Calculated properties

Ni(s) formation from Ni(CH2CHCH2)2(g) and 6 O2(g) with 6 CO2(g) and 5 H2(g) as by-products by RPBE//rev-vdW-DF2 (remark: this method missed its lab check, putting depositions too far uphill) -> ZPE-uncorrected reaction energy (electronic energies only) -23.97 eV, Gibbs reaction energy at 200 °C, all gases at 1 bar each -26.60 eV, Gibbs reaction energy at 300 °C, all gases at 1 bar each -27.01 eV, Gibbs reaction energy at 400 °C, all gases at 1 bar each -27.43 eV
reaction WOF4(g) + 2 HCHO(g) → W(s) + CO2(g) + CO(g) + 4 HF(g) by r2SCAN+rVV10//rev-vdW-DF2 (remark: this method missed its lab check, putting depositions too far uphill) -> ZPE-uncorrected reaction energy (electronic energies only) 2.26 eV, Gibbs reaction energy at 200 °C, all gases at 1 bar each 0.39 eV, Gibbs reaction energy at 300 °C, all gases at 1 bar each 0.00 eV, Gibbs reaction energy at 400 °C, all gases at 1 bar each -0.38 eV